Computed values

Task: estimate the MACE-MPA-0 (machine-learned potential) result for InPtAl5 intermetallic (#123).
Answer: lowest optical phonon at the zone centre (negative if imaginary) 56.23 cm⁻¹

Task: estimate the DFT (r2SCAN) result for the copper indium aluminum selenide CuIn4AlSe8 (#111).
Answer: lowest optical phonon at the zone centre (negative if imaginary) 42.85 cm⁻¹, mean lattice thermal conductivity at 300 K 3.439 W/(m K), lattice thermal conductivity across the c axis at 300 K 3.620 W/(m K), lattice thermal conductivity along the c axis at 300 K 3.076 W/(m K) and mean lattice thermal conductivity at 300 K with a single isotope of each element 3.472 W/(m K)